Simulation summary

[DFT-HSE06] alpha-quartz SiO2 [P3221], As on Si's site next to C on Si's site, charge 0, spin 1/2, about C1 symmetry, nucleus: As with 4 O at 1.73 to 1.90 Å, part of the defect and with the most spin (remark: this charge is never the stable one; the isotropic part lacks core polarization; in a test radical the isotropic part was over 25% off the all-electron value): ⁷⁵As isotropic hyperfine coupling constant a_iso = 3883 MHz, ⁷⁵As anisotropic hyperfine constant b (A∥ = a + 2b) = 87.3 MHz